Relaxed structures from a DFT study of these cases, among others:
- the reaction 1/2 H2(g) → H(surface) on initially bare diamond(100), with symmetric dimers (2×1), after adsorbing 2.0 H per nm²
- the reaction H(g) → H(surface) on initially bare diamond(100), with symmetric dimers (2×1), after adsorbing 2.0 H per nm²
- the removal of one surface atom as CH(g) on initially bare diamond(100), with symmetric dimers (2×1), after adsorbing 2.0 H per nm²
- the removal of one surface atom as CH2(g) on initially bare diamond(100), with symmetric dimers (2×1), after adsorbing 2.0 H per nm²
- the removal of one surface atom as C(g) on bare diamond(100), with symmetric dimers (2×1)
- the reaction 1/2 H2(g) → H(surface) on initially bare diamond(100), with symmetric dimers (2×1), after adsorbing 4.0 H per nm²
- the reaction H(g) → H(surface) on initially bare diamond(100), with symmetric dimers (2×1), after adsorbing 4.0 H per nm²
- the removal of one surface atom as CH(g) on initially bare diamond(100), with symmetric dimers (2×1), after adsorbing 4.0 H per nm²

They can include metastable forms and reference structures, such as a clean host or a free molecule. Learned potentials proposed many of the starting structures, and made any amorphous part.

The surface at one coverage (C128H36), relaxed in r2SCAN+rVV10 with the first 64 atoms held:
164
Lattice="10.0616 0 0 0 10.0616 0 0 0 27" pbc="T T F"
H 0.001 0.067 2
H 2.516 0.067 2
H 5.032 0.066 2
H 7.547 0.067 2
H 0.001 2.549 2.038
H 2.516 2.549 2.038
H 5.032 2.549 2.038
H 7.547 2.549 2.038
H 0 5.096 2.001
H 2.516 5.096 2.001
H 5.031 5.096 2.001
H 7.546 5.096 2.001
H 0 7.579 2.038
H 2.516 7.579 2.038
H 5.031 7.579 2.038
H 7.546 7.579 2.038
C 0.001 0.481 3.013
C 2.516 0.481 3.013
C 5.032 0.481 3.013
C 7.547 0.481 3.013
C 0.001 2.103 3.038
C 2.516 2.103 3.038
C 5.032 2.103 3.038
C 7.547 2.103 3.038
C 0.001 5.511 3.013
C 2.516 5.511 3.014
C 5.031 5.511 3.014
C 7.547 5.511 3.014
C 0 7.133 3.038
C 2.516 7.133 3.038
C 5.031 7.133 3.038
C 7.547 7.133 3.038
C 1.258 0.115 3.818
C 3.774 0.115 3.818
C 6.289 0.115 3.818
C 8.805 0.115 3.818
C 1.258 5.146 3.818
C 3.774 5.146 3.818
C 6.289 5.146 3.818
C 8.804 5.146 3.818
C 1.258 2.451 3.853
C 3.774 2.451 3.853
C 6.289 2.451 3.853
C 8.805 2.451 3.853
C 1.258 7.481 3.852
C 3.774 7.481 3.853
C 6.289 7.481 3.853
C 8.804 7.481 3.853
C 1.258 3.819 4.641
C 3.774 3.819 4.641
C 6.289 3.819 4.641
C 8.804 3.819 4.641
C 1.258 8.85 4.641
C 3.774 8.85 4.641
C 6.289 8.85 4.641
C 8.804 8.85 4.641
C 1.258 1.255 4.829
C 3.774 1.255 4.829
C 6.289 1.255 4.829
C 8.805 1.255 4.829
C 1.258 6.286 4.829
C 3.774 6.286 4.83
C 6.289 6.286 4.83
C 8.804 6.286 4.83
C 0.006 3.811 5.582
C 2.51 3.811 5.582
C 5.027 3.812 5.575
C 7.551 3.812 5.575
C 2.521 8.844 5.554
C 5.036 8.845 5.559
C 7.542 8.845 5.559
C 10.057 8.844 5.554
C 0.006 1.265 5.692
C 2.511 1.265 5.692
C 5.027 1.264 5.687
C 7.551 1.264 5.687
C 2.52 6.293 5.669
C 5.036 6.292 5.674
C 7.542 6.292 5.674
C 10.058 6.293 5.669
C 2.521 7.589 6.443
C 5.036 7.589 6.449
C 7.542 7.589 6.449
C 10.057 7.589 6.443
C 0.019 2.555 6.515
C 2.497 2.555 6.515
C 5.015 2.557 6.489
C 7.563 2.557 6.489
C 5.038 0.004 6.563
C 7.541 0.004 6.563
C 2.521 5.049 6.557
C 5.037 5.045 6.565
C 7.541 5.045 6.565
C 10.057 5.049 6.557
C 2.522 10.06 6.552
C 10.057 10.06 6.552
C 6.289 2.56 7.326
C 1.258 7.59 7.284
C 3.781 7.591 7.294
C 6.289 7.591 7.305
C 8.797 7.591 7.294
C 1.258 2.556 7.445
C 3.726 2.558 7.382
C 8.852 2.558 7.382
C 1.258 10.04 7.446
C 6.289 0.009 7.495
C 6.289 5.042 7.497
C 1.258 5.069 7.452
C 3.796 5.053 7.473
C 8.782 5.053 7.473
C 3.797 10.057 7.47
C 8.782 10.057 7.47
C 1.258 1.252 8.333
C 3.772 1.32 8.316
C 8.807 1.32 8.316
C 6.289 1.371 8.301
C 6.289 3.709 8.326
C 3.771 3.759 8.342
C 8.807 3.759 8.342
C 1.258 6.412 8.257
C 3.783 6.407 8.273
C 6.289 6.404 8.287
C 8.796 6.407 8.273
C 1.258 8.731 8.278
C 3.783 8.736 8.294
C 6.289 8.739 8.311
C 8.795 8.736 8.294
C 1.258 3.825 8.361
C 5.03 1.714 9.119
C 7.548 1.714 9.119
C 5.03 3.353 9.137
C 7.548 3.353 9.137
C 0.001 6.783 9.065
C 2.516 6.783 9.065
C 5.031 6.755 9.097
C 7.547 6.755 9.097
C 0.001 8.354 9.079
C 2.515 8.354 9.079
C 5.031 8.376 9.114
C 7.547 8.376 9.114
C 2.523 1.167 9.184
C 10.056 1.167 9.184
C 2.524 3.912 9.212
C 10.055 3.912 9.212
H 2.564 0.198 9.644
H 10.014 0.198 9.645
H 2.565 4.883 9.667
H 10.013 4.883 9.666
H 0.02 1.813 10.043
H 2.496 1.813 10.043
H 5.051 1.284 10.127
H 7.527 1.284 10.127
H 0.017 3.272 10.076
H 2.5 3.271 10.075
H 5.025 6.311 10.099
H 7.553 6.311 10.099
H 0.011 6.435 10.099
H 2.506 6.435 10.099
H 0.011 8.691 10.117
H 2.505 8.691 10.117
H 5.024 8.8 10.124
H 7.554 8.8 10.124
H 5.051 3.761 10.153
H 7.527 3.761 10.153

The surface at one coverage (C128H40), relaxed in r2SCAN+rVV10 with the first 64 atoms held:
168
Lattice="10.0616 0 0 0 10.0616 0 0 0 27" pbc="T T F"
H 0.001 0.067 2
H 2.516 0.067 2
H 5.032 0.066 2
H 7.547 0.067 2
H 0.001 2.549 2.038
H 2.516 2.549 2.038
H 5.032 2.549 2.038
H 7.547 2.549 2.038
H 0 5.096 2.001
H 2.516 5.096 2.001
H 5.031 5.096 2.001
H 7.546 5.096 2.001
H 0 7.579 2.038
H 2.516 7.579 2.038
H 5.031 7.579 2.038
H 7.546 7.579 2.038
C 0.001 0.481 3.013
C 2.516 0.481 3.013
C 5.032 0.481 3.013
C 7.547 0.481 3.013
C 0.001 2.103 3.038
C 2.516 2.103 3.038
C 5.032 2.103 3.038
C 7.547 2.103 3.038
C 0.001 5.511 3.013
C 2.516 5.511 3.014
C 5.031 5.511 3.014
C 7.547 5.511 3.014
C 0 7.133 3.038
C 2.516 7.133 3.038
C 5.031 7.133 3.038
C 7.547 7.133 3.038
C 1.258 0.115 3.818
C 3.774 0.115 3.818
C 6.289 0.115 3.818
C 8.805 0.115 3.818
C 1.258 5.146 3.818
C 3.774 5.146 3.818
C 6.289 5.146 3.818
C 8.804 5.146 3.818
C 1.258 2.451 3.853
C 3.774 2.451 3.853
C 6.289 2.451 3.853
C 8.805 2.451 3.853
C 1.258 7.481 3.852
C 3.774 7.481 3.853
C 6.289 7.481 3.853
C 8.804 7.481 3.853
C 1.258 3.819 4.641
C 3.774 3.819 4.641
C 6.289 3.819 4.641
C 8.804 3.819 4.641
C 1.258 8.85 4.641
C 3.774 8.85 4.641
C 6.289 8.85 4.641
C 8.804 8.85 4.641
C 1.258 1.255 4.829
C 3.774 1.255 4.829
C 6.289 1.255 4.829
C 8.805 1.255 4.829
C 1.258 6.286 4.829
C 3.774 6.286 4.83
C 6.289 6.286 4.83
C 8.804 6.286 4.83
C 2.516 3.813 5.562
C 5.036 3.812 5.568
C 7.547 3.815 5.575
C 10.058 3.812 5.568
C 0.005 8.843 5.567
C 2.516 8.846 5.574
C 5.027 8.843 5.568
C 7.547 8.844 5.562
C 2.516 1.255 5.677
C 5.04 1.265 5.677
C 7.547 1.267 5.687
C 10.053 1.265 5.677
C 0.009 6.296 5.677
C 2.516 6.298 5.688
C 5.022 6.296 5.678
C 7.547 6.286 5.677
C 2.516 2.55 6.449
C 7.547 7.581 6.449
C 5.042 2.554 6.473
C 7.547 2.569 6.487
C 10.052 2.554 6.473
C 0.011 7.585 6.473
C 2.516 7.6 6.486
C 5.021 7.585 6.473
C 2.516 0.003 6.576
C 5.04 0.015 6.554
C 7.547 0.011 6.566
C 10.053 0.015 6.554
C 0.009 5.046 6.554
C 2.516 5.042 6.567
C 5.022 5.046 6.554
C 7.547 5.033 6.576
C 1.263 2.549 7.303
C 3.769 2.549 7.303
C 6.294 7.58 7.303
C 8.8 7.58 7.303
C 6.315 2.567 7.363
C 8.778 2.567 7.363
C 1.284 7.598 7.363
C 3.748 7.598 7.363
C 1.226 0.02 7.479
C 3.806 0.02 7.479
C 6.286 0.002 7.479
C 8.807 0.002 7.479
C 1.255 5.033 7.479
C 3.776 5.033 7.479
C 6.257 5.051 7.479
C 8.837 5.051 7.479
C 6.293 1.345 8.307
C 8.8 1.345 8.307
C 1.255 1.362 8.283
C 3.777 1.362 8.283
C 1.287 3.693 8.302
C 3.744 3.693 8.302
C 6.168 3.76 8.308
C 8.925 3.76 8.308
C 1.262 6.376 8.307
C 3.77 6.376 8.307
C 6.285 6.393 8.283
C 8.808 6.393 8.283
C 6.318 8.724 8.302
C 8.775 8.724 8.302
C 1.138 8.791 8.307
C 3.894 8.791 8.308
C 0.006 1.716 9.099
C 2.516 1.695 9.12
C 5.026 1.716 9.099
C 0.072 3.345 9.11
C 2.516 3.318 9.099
C 4.96 3.345 9.11
H 6.91 3.786 9.062
H 8.184 3.787 9.063
C 5.037 6.747 9.099
C 7.547 6.726 9.121
C 10.056 6.747 9.099
C 7.547 8.349 9.099
C 5.103 8.376 9.11
C 9.991 8.376 9.11
H 1.879 8.817 9.062
H 3.153 8.818 9.063
C 7.547 1.355 9.184
C 2.516 6.386 9.184
H 7.547 0.492 9.847
H 2.516 5.523 9.847
H 7.547 2.212 9.861
H 2.516 7.244 9.86
H 5.037 1.281 10.099
H 10.056 1.281 10.099
H 2.516 3.7 10.124
H 0.087 3.765 10.121
H 4.945 3.765 10.121
H 0.007 6.312 10.099
H 5.025 6.312 10.099
H 7.547 8.732 10.123
H 5.117 8.796 10.121
H 9.976 8.796 10.121
C 2.516 1.156 10.547
C 7.546 6.189 10.548
H 2.515 0.063 10.59
H 7.537 5.096 10.593
H 1.644 1.506 11.101
H 3.388 1.505 11.1
H 6.679 6.547 11.103
H 8.422 6.532 11.098
